## RuSbAs (Pmn2$_{1}$, no. 31), +2% biaxial strain in the (010) plane, other dimensions held
PBE results
strain energy per atom: 14.32 meV atom⁻¹
average of the two in-plane principal stresses (tension taken as positive): 5.712 GPa

## Ba$_{2}$FeNbO$_{6}$ (Amm2, no. 38), -0.5% biaxial strain in the (001) plane
CHGNet 0.3.0 (machine-learned potential) results
strain energy per atom: 0.420 meV atom⁻¹
average of the two in-plane principal stresses (tension taken as positive): -0.960 GPa